Computed values

HSE06 gives AgTe2I [C2, no. 5] a calculated smallest direct gap of 1.43 eV. HSE06 gives the lithium niobium selenide Li3NbSe4 [P-43m, no. 215] a calculated smallest direct gap of 3.41 eV. HSEsol gives CdAlCl5 [I-4] a calculated smallest direct gap of 4.63 eV, a density of 3.06 g/cc and an E_compound − E_competing phases of 67 meV per atom. HSE06 gives the lithium hafnium oxide Li2HfO3 [C2/c, no. 15] a calculated smallest direct gap of 6.13 eV, a calculated energy gap including spin-orbit interaction of 6.04 eV, a density of 6.65 g/cc and an E_compound − E_competing phases of 5 meV per atom. In the lab, Li2HfO3 (Cc) shows a density of 6.54 g/cm³ (directly measured, not X-ray density). HSE06 gives the barium zinc thorium oxide Ba5Zn2Th2O11 [I4/mmm, no. 139] a calculated smallest direct gap of 3.67 eV. HSE06 predicts that the silver palladium fluoride AgPdF3 [R-3c, no. 167] has a calculated smallest direct gap of 3.47 eV. HSE06 predicts that ordered Cd0.5Zn0.5F2 [I41/amd, no. 141] has a calculated smallest direct gap of 5.37 eV. HSE06 gives CsP2N3F2 [Pmn21, no. 31] a calculated smallest direct gap of 5.05 eV.